DFT results

A surface Ir atom (bonded to 9 Ir, and to C of the adsorbate; 0.1 Å above the adsorbate-free surface's top heavy atom) beside reacted Ru(EtCp)2 (split into C14H17Ru (on Ir) and H (on Ir)) on bare (111)-oriented iridium surface (coverage 0.98 per nm²) was studied in PBEsol ΔSCF on r2SCAN+rVV10 geometries (remark: its lab check passed, but had no case like this; other products may be lower), where its Ir 4f7/2 binding energy (referenced to the Fermi level, calibrated to one measured line) equals 60.61 eV and its Ir 4f7/2 core-level shift with respect to the substrate line equals -0.19 eV.